Computed values

1. Ga2AlAs3(010) slab (#44), 6.0 Å film: PBE+D3 (remark: doubtful: it includes the strain energy of another functional's geometry) E_surf 0.79 J/m²
2. stishovite (SiO2) (P42/mnm), (110) surface, 11.8 Å film: DFT (PBEsol) E_surf 1.35 J/m²; vs observed: SiO2 (amorphous): mean surface energy 0.259 J/m² (296 K, surface enthalpy, dried precipitated silica gel, heat of solution calorimetry)
3. Mg4Ag5Cd (P4/mmm), (110) surface, 4.8 Å film: r²SCAN+rVV10 (remark: doubtful: it includes the strain energy of another functional's geometry) E_surf 1.01 J/m²
4. cubic K3Sb(110) slab, 11.6 Å film: MACE-MPA-0 (machine-learned potential) E_surf 0.21 J/m²
5. B2 NiAl(110) slab, 10.1 Å film: PW91 (remark: doubtful: it includes the strain energy of another functional's geometry) E_surf 1.48 J/m²
6. HfZr3 (P63/mmc), (0001) surface, 10.2 Å film: DFT (PBE) (remark: doubtful: it includes the strain energy of another functional's geometry) E_surf 1.67 J/m²
7. TaNbC(11-20) slab (#156), 7.8 Å film: DFT (r2SCAN) E_surf 3.44 J/m²
8. MgZnO2(11-20) slab (#156), 9.8 Å film: PBEsol+D3(BJ) E_surf 1.77 J/m²
9. baddeleyite TiO2(001) slab, 7.4 Å film: DFT (PBE) (remark: doubtful: it includes the strain energy of another functional's geometry) E_surf 0.55 J/m²; vs observed: TiO2 (rutile, P42/mnm): mean surface energy 2.2 J/m² (calorimetry)
10. TaNbO5(010) slab (#8), 3.8 Å film: vdW-DF-C09 (remark: doubtful: it includes the strain energy of another functional's geometry) E_surf 0.81 J/m²
11. α-quartz GeO2(0001) slab, 7.7 Å film: optB86b-vdW (remark: doubtful: it includes the strain energy of another functional's geometry) E_surf 0.91 J/m²
12. Ni2InSb(100) slab (#31), 7.6 Å film: DFT (PBEsol) (remark: doubtful: it includes the strain energy of another functional's geometry) E_surf 1.27 J/m²